Formula & Symmetry & System & Theory & Remark & Result & measured \\
\hline
magnesium cadmium zinc sulfide (Mg2CdZn2S5) & R3m, No. 160 & - & GGA-PBEsol & - & electron effective mass m* 0.19 m0 & - \\
Mg3Au & P63/mmc & (0001) surface, 12.7 Å film & GGA-PBEsol & - & avg. NN distance rNN 2.738 angstrom; slab thickness between the outermost nuclei 11.18 angstrom; shortest interatomic distance 2.682 angstrom & - \\
ordered GaP0.5As0.5(11-20) & R3m, No. 160 & 9.7 Å thin film & GGA-PBE & - & ionization energy 5.0 eV & - \\
Zr4CN(010) & Cmmm, No. 65 & 15.3 Å thin film & PW91 & doubtful: it includes the strain energy of another functional's geometry & surface energy per unit area 1.9 J/m² & - \\
lanthanum copper oxide (LaCuO2) & - & (11-20) thin film, ~8 Å thick & GGA-PBE & - & theoretical smallest valence-to-conduction band gap at the same k-point 2.151 eV & - \\
Li3Bi & P63/mmc & (0001) surface, 12.8 Å film & r2SCAN+D3(BJ) & - & ionization energy 3.1 eV & Li3Bi (Fm-3m): ionisation energy = 3.6 eV (photoemissive threshold) \\
YScN2 & P4/nmm & (100) surface, 10.1 Å film & r²SCAN & - & surface energy per unit area 2.4 J/m² & - \\
barium gold indium arsenide (BaAuInAs2) & P3m1, No. 156 & neutral Ba-site vacancy, simulation box of 30 atoms & PBE+D3(BJ) & - & net spin magnetization integrated over the cell 0.001 μ_B; largest local magnetic moment (spin contribution) 0.000 μ_B & - \\
HfTaTe4 & P2/m & - & r2SCAN+rVV10 & doubtful & N(E) within ~0.2 eV of EF 0.489 states/eV per atom & - \\
Pt-Au-Sn compound PtAuSn8 & C222, No. 21 & (010)-oriented surface, 17.6 Å thin film & GGA-PBE & - & surface energy per unit area 0.3 J/m² & - \\
2H-silicon carbide(10-10) & P63mc, No. 186 & d_slab = 8.0 Å, hydrogen termination & r²SCAN & - & ionization energy 5.2 eV & - \\
lead hafnium titanium oxide (Pb2HfTiO6) & Pmm2, No. 25 & La on the Hf site, 1/4 substitution & rev-vdW-DF2 & - & theoretical largest energy gap near the Fermi level 2.315 eV; theoretical energy gap between occupied and unoccupied states 0.000 eV & - \\
zinc cadmium copper fluoride (ZnCdCu2F8) & I422, No. 97 & - & HSE & doubtful: it includes the strain energy of another functional's geometry & energy of mixing ΔE_mix (reference states: CdCuF4 and ZnCuF4, both in space group I4/mcm) 5.787 meV atom⁻¹ & - \\
WC-type molybdenum phosphide(11-20) & - & 9.6 Å thin film & GGA-PBE & doubtful: it includes the strain energy of another functional's geometry & surface energy per unit area 2.4 J/m² & - \\
Ta-Mo compound TaMo2 & Fmmm, No. 69 & (100)-oriented surface, 9.5 Å thin film & GGA-PBEsol & - & avg. NN distance rNN 2.635 angstrom; slab thickness between the outermost nuclei 7.881 angstrom; shortest interatomic distance 2.582 angstrom & - \\
ordered Ge0.75Si0.25(11-20) & R3m, No. 160 & d_slab = 6.0 Å, hydrogen termination & DFT-LDA & - & theoretical bandgap 1.3 eV & - \\